First-principles data

clean Cu(111) surface versus an a-Al2O3 surface with 7.2 OH groups per nm², initial uptake of bis(cyclopentadienyl)dimethylhafnium with no inhibitor, precursor partial pressure 10 Pa by transition-state theory on optB88-vdW//r2SCAN+rVV10 (no better than guessing on published processes) (remark: r2SCAN+rVV10 missed its lab check on sticking probabilities; first steps on ideal surfaces, not a film's selectivity; one patch of a glass that a learned potential made; the limits are for a further step that takes 1 s or no time; the slab has a lower form; this approach missed its lab check on selectivity; uptake on Cu(111) may be too high) => lower bound on the base-10 logarithm of the uptake rate on Cu(111) relative to Al2O3 at 150 °C -9.4, lower bound on the base-10 logarithm of the uptake rate on Cu(111) relative to Al2O3 at 250 °C -8.5, lower bound on the base-10 logarithm of the uptake rate on Cu(111) relative to Al2O3 at 350 °C -7.5, orders of magnitude by which uptake on Cu(111) is faster than on Al2O3 at 150 °C, upper limit -5.5, orders of magnitude by which uptake on Cu(111) is faster than on Al2O3 at 250 °C, upper limit -5.6, orders of magnitude by which uptake on Cu(111) is faster than on Al2O3 at 350 °C, upper limit -5.3